DFT results

| Compound | Space group | Functional | Remark | Formation energy [eV atom⁻¹] |
|---|---|---|---|---|
| Nb₃TaAs₂P₂ | Cm | TPSS | doubtful: it includes the strain energy of another functional's geometry | -0.82 |